(101) Y₂RhAl₄Ge₂ surface (I4/mmm), film 8.1 angstroms in thickness by r2SCAN meta-GGA → mean nearest-neighbor separation 2.636 Å, film thickness t from the outermost nuclear positions 7.371 Å, minimum interatomic distance 2.472 Å
LaSn, (001) thin film, around 13 angstroms thick, outermost lanthanum swapped out for barium by GGA-PBEsol → mean nearest-neighbor separation 3.130 Å, z_max − z_min of the atomic positions 11.84 Å, nearest-neighbor distance between a substituted site and the rest of the film 3.463 Å
Mg₃Sn₅O₈ (Cmm2), 2D slab, layer count 2 by HSE06+D3 → mean nearest-neighbor separation 2.044 Å, z_max − z_min of the atomic positions 7.200 Å, average interlayer distance d 4.911 Å
(10-10) hexagonal close-packed Ba surface, film 3.8 angstroms in thickness by GGA-PBEsol → mean nearest-neighbor separation 4.336 Å, film thickness t from the outermost nuclear positions 1.263 Å, minimum interatomic distance 4.336 Å
(100) Mn₃Zn₂Ga₂ surface (C2/m), film 4.5 angstroms in thickness by GGA-PBEsol → mean nearest-neighbor separation 2.506 Å, film thickness t from the outermost nuclear positions 3.535 Å, minimum interatomic distance 2.469 Å
(100) Hg₃SeTe₂ surface (I-4m2), film 6.8 angstroms in thickness by GGA-PBEsol → mean nearest-neighbor separation 2.706 Å, film thickness t from the outermost nuclear positions 5.044 Å, minimum interatomic distance 2.621 Å
CrZrTaC3 (Imm2), (010) surface, 4.5 Å film by r2SCAN meta-GGA → mean nearest-neighbor separation 2.115 Å, film thickness t from the outermost nuclear positions 2.482 Å, minimum interatomic distance 2.024 Å
(100) BaMgAu₂Ga surface (I-4m2), film 8.9 angstroms in thickness by r2SCAN meta-GGA → mean nearest-neighbor separation 2.785 Å, film thickness t from the outermost nuclear positions 6.720 Å, minimum interatomic distance 2.602 Å
(100) Sc₅GeSe₅ surface (C2/m), film 5.7 angstroms in thickness by r2SCAN meta-GGA → mean nearest-neighbor separation 2.659 Å, film thickness t from the outermost nuclear positions 4.184 Å, minimum interatomic distance 2.583 Å
(110) TiPdCuIn surface (F-43m), film 11.1 angstroms in thickness by r2SCAN meta-GGA → mean nearest-neighbor separation 2.673 Å, film thickness t from the outermost nuclear positions 9.196 Å, minimum interatomic distance 2.624 Å
(100) BaBiS₂F surface (P4/nmm), film 6.3 angstroms in thickness by HSE06 hybrid DFT → mean nearest-neighbor separation 2.574 Å, film thickness t from the outermost nuclear positions 4.588 Å, minimum interatomic distance 2.435 Å
(10-11) RuIr₄ surface (R-3m), film 7.0 angstroms in thickness by r2SCAN meta-GGA → mean nearest-neighbor separation 2.605 Å, film thickness t from the outermost nuclear positions 6.187 Å, minimum interatomic distance 2.582 Å
(010) Fe₃B₄ surface (Immm), film 7.4 angstroms in thickness by GGA-PBEsol → mean nearest-neighbor separation 1.870 Å, film thickness t from the outermost nuclear positions 6.002 Å, minimum interatomic distance 1.659 Å
(001) Mg₈AuAl₂ surface (Immm), film 21.4 angstroms in thickness by r2SCAN meta-GGA → mean nearest-neighbor separation 2.831 Å, film thickness t from the outermost nuclear positions 19.51 Å, minimum interatomic distance 2.675 Å
(110) PdCu₄Zn₅ surface (P4/mmm), film 6.3 angstroms in thickness by r2SCAN meta-GGA → mean nearest-neighbor separation 2.512 Å, minimum interatomic distance 2.466 Å
(110) cubic BAs surface, film 11.8 angstroms in thickness by r2SCAN meta-GGA → mean nearest-neighbor separation 2.045 Å, film thickness t from the outermost nuclear positions 10.50 Å, minimum interatomic distance 2.001 Å
(110) FeCoAl₂ surface (Fm-3m), film 10.0 angstroms in thickness by GGA-PBEsol → mean nearest-neighbor separation 2.435 Å, film thickness t from the outermost nuclear positions 8.196 Å, minimum interatomic distance 2.407 Å
(10-10) In₂GaN₃ surface (P-3m1), film 8.3 angstroms in thickness by r2SCAN meta-GGA → mean nearest-neighbor separation 2.129 Å, film thickness t from the outermost nuclear positions 7.366 Å, minimum interatomic distance 1.930 Å
SrBiAs (Cmcm), (001) surface, 10.8 Å film by r2SCAN meta-GGA → mean nearest-neighbor separation 2.909 Å, film thickness t from the outermost nuclear positions 8.928 Å, minimum interatomic distance 2.419 Å
YAu2Ga2 (I4/mmm), (100) surface, 6.0 Å film by r2SCAN meta-GGA → mean nearest-neighbor separation 2.678 Å, film thickness t from the outermost nuclear positions 4.242 Å, minimum interatomic distance 2.557 Å
cotunnite PbCl2 (Pnma), (100) surface, 7.7 Å film by HSE06 hybrid DFT → mean nearest-neighbor separation 2.736 Å, film thickness t from the outermost nuclear positions 6.943 Å, minimum interatomic distance 2.630 Å
(100) SrPdAuSi₂ surface (I-4m2), film 6.5 angstroms in thickness by r2SCAN meta-GGA → mean nearest-neighbor separation 2.603 Å, film thickness t from the outermost nuclear positions 4.696 Å, minimum interatomic distance 2.363 Å
(100) HfTi₂N surface (Cmmm), film 4.6 angstroms in thickness by r2SCAN meta-GGA → mean nearest-neighbor separation 2.105 Å, film thickness t from the outermost nuclear positions 2.552 Å, minimum interatomic distance 2.047 Å
(100) InGaAl₂P₄ surface (I-42m), film 13.9 angstroms in thickness by HSE06 hybrid DFT → mean nearest-neighbor separation 2.376 Å, film thickness t from the outermost nuclear positions 13.70 Å, minimum interatomic distance 2.264 Å
(010) In₂Ga₃P₂Sb₃ surface (Cm), film 6.4 angstroms in thickness by HSE06 hybrid DFT → mean nearest-neighbor separation 2.487 Å, film thickness t from the outermost nuclear positions 5.174 Å, minimum interatomic distance 2.329 Å
(10-10) Nb₂Ru surface (P-3m1), film 3.9 angstroms in thickness by r2SCAN meta-GGA → mean nearest-neighbor separation 2.449 Å, film thickness t from the outermost nuclear positions 2.553 Å, minimum interatomic distance 2.302 Å
CoI₃ (C2/m), 2D slab, layer count 2 by r²SCAN+rVV10 → mean nearest-neighbor separation 2.590 Å, z_max − z_min of the atomic positions 9.448 Å, average interlayer distance d 6.504 Å
La2SbSe (R-3m), (11-20) surface, 8.9 Å film by r2SCAN meta-GGA → mean nearest-neighbor separation 3.043 Å, film thickness t from the outermost nuclear positions 7.119 Å, minimum interatomic distance 2.974 Å
(100) ScSbTe surface (I4/mmm), film 6.2 angstroms in thickness by r2SCAN meta-GGA → mean nearest-neighbor separation 2.918 Å, film thickness t from the outermost nuclear positions 4.786 Å, minimum interatomic distance 2.836 Å
LiPoO2Br (P21/m), (010) surface, 8.2 Å film by r2SCAN meta-GGA → mean nearest-neighbor separation 2.083 Å, film thickness t from the outermost nuclear positions 6.333 Å, minimum interatomic distance 1.887 Å
ZrSn₃Se₈ (P2/m), 2D slab, layer count 2 by HSE06+D3 → mean nearest-neighbor separation 2.687 Å, z_max − z_min of the atomic positions 9.581 Å, average interlayer distance d 6.381 Å
(110) V₄CrMn surface (P4/mmm), film 6.1 angstroms in thickness by r2SCAN meta-GGA → mean nearest-neighbor separation 2.429 Å, film thickness t from the outermost nuclear positions 4.058 Å, minimum interatomic distance 2.355 Å